DFT results

- rearranged form of amorphous HfO2 with F, then modified (added HF: 0.8 per nm²), recoil ejection of OH from the surface, kick along the outward normal to the group OH as a whole, which has 2 O-Hf bonds to the surface and whose O lies 2.52 Å below the highest atom, 1.19 nm² cell at 0 K, one trajectory after a recoil of 11.13 eV: r²SCAN molecular dynamics (remark: a learned potential made the glass) rise of the OH (at 4.75 fs) 0.53 Å, rise of the OH (at 9.24 fs) 1.00 Å, rise of the OH (at 15.04 fs) 1.55 Å, rise of the OH (at 21.6 fs) 2.05 Å, rise of the OH (at 29.87 fs) 2.55 Å, rise of the OH (at 40.35 fs) 3.07 Å